According to r2SCAN+rVV10, NH₄SbO₂ [P2₁/c, no. 14] has a cell volume per atom of 9.9 A^3/atom.
According to r2SCAN+rVV10, Rb2Pa2NpSe6 [C2/m] has a cell volume per atom of 34.2 A^3/atom.
According to r2SCAN+U, K₃Ce₂YO₆ [C2/m, no. 12] has a cell volume per atom of 17.3 A^3/atom.
At the DFT (r2SCAN) level, CuIn₄ [I4/mmm, no. 139] shows a cell volume per atom of 23.8 A^3/atom.
According to DFT (r2SCAN), YSc₂Au₄Zn [R-3m, no. 166] has a cell volume per atom of 19.6 A^3/atom.
According to r2SCAN+rVV10, YZrSe₃ [C2, no. 5] has a cell volume per atom of 25.6 A^3/atom.
According to r2SCAN+rVV10, Na2CeBr6 [R-3] has a cell volume per atom of 31.7 A^3/atom.
According to r2SCAN+rVV10, Ba6AgN2 [C2/m] has a cell volume per atom of 41.7 A^3/atom.
According to DFT (r2SCAN), LaVN₂ [C2, no. 5] has a cell volume per atom of 15.1 A^3/atom.
At the DFT (r2SCAN) level, Ba₂IrGa₇ [P-4m2, no. 115] shows a cell volume per atom of 21.8 A^3/atom.
At the DFT (r2SCAN) level, Sr₇Al₄Si₉ [Fmm2, no. 42] shows a cell volume per atom of 25.2 A^3/atom.
According to r2SCAN+U, Mg₂CoNb₂O₈ [C2/c, no. 15] has a cell volume per atom of 11.1 A^3/atom.
According to DFT (r2SCAN), Mn₅Sn [Cmmm, no. 65] has a cell volume per atom of 16.1 A^3/atom.
According to DFT (r2SCAN), Sr₂PdAuP₂ [P-6m2, no. 187] has a cell volume per atom of 22.6 A^3/atom.
At the r2SCAN+rVV10 level, Cs₂RuBr₅Cl [I4mm, no. 107] shows a cell volume per atom of 32.4 A^3/atom.
According to DFT (r2SCAN), Pd₂CuAg₃ [P-1, no. 2] has a cell volume per atom of 15.5 A^3/atom.